Within r2SCAN+rVV10, harmonic, Sb4As3 (space group R-3m) is found to have an RMS displacement of Sb along one axis at 298 K (r2SCAN+rVV10) of 0.1101 angstrom.